Calculated properties

bixbyite indium sesquioxide, Co at the In position (Co_In), In site type: 6 × O at mean 2.18 Å, spin polarization 4 μB at q = 0 and 3 μB at q = -1 / r²SCAN (remark: the spin is unsure; a lower electronic state was found; one charge would lose its carrier to a band; such energies were too low in their lab check) / vertical defect-to-conduction-band transition energy, initial charge -1: 0.63 eV
m-hafnium dioxide, Ti-Mg pair (Ti_Hf–Mg_Hf), net spin moment: 1 μB for charge -1, 0 μB for charge -2 / DD-r2SCAN (remark: one charge is never the lowest (negative U); the host also self-traps holes; such values missed their lab check) / vertical photoionisation energy for hole release from charge state -1: 3.04 eV
α-aluminium oxide (R-3c), Ni at an interstitial site (Ni_i), net spin moment: 0 μB for charge 0, 1 μB for charge -1 / HSE (remark: one charge is never the lowest (negative U); such energies were too low in their lab check) / vertical defect-to-conduction-band transition energy, initial charge -1: 1.75 eV / classical (Franck-Condon) emission energy for radiative hole capture at charge -1: 6.37 eV
wurtzite aluminum nitride (P63mc), Cl at the N position (Cl_N), net spin moment: 0 μB for charge +2, 1 μB for charge +1 / DD-r2SCAN (remark: such values missed their lab check) / vertical defect-to-conduction-band transition energy, initial charge +1: 2.95 eV / classical (Franck-Condon) emission energy for radiative hole capture at charge +1: 3.70 eV
ordered Hf0.5Zr0.5O2 (Pc), Sr at the Hf position (Sr_Hf), net spin moment: 2 μB for charge +2, 1 μB for charge +1 / r²SCAN (remark: the same atoms are lower as another defect; the host also self-traps holes; such energies were too low in their lab check) / vertical photoionisation energy for hole release from charge state +2: 1.06 eV
anatase (titania), Bi at the Ti position (Bi_Ti), net spin moment: 0 μB for charge +1, 1 μB for charge 0 / r²SCAN (remark: one charge is never the lowest (negative U); such energies were too low in their lab check) / vertical defect-to-conduction-band transition energy, initial charge 0: 1.28 eV
diamond cubic silicon (Fd-3m), Cl-C pair (Cl_i–C_Si), net spin moment: 0 μB for charge +1, 1 μB for charge 0 / HISS (remark: such values missed their lab check) / vertical defect-to-conduction-band transition energy, initial charge 0: 0.49 eV / classical (Franck-Condon) emission energy for radiative hole capture at charge 0: 0.94 eV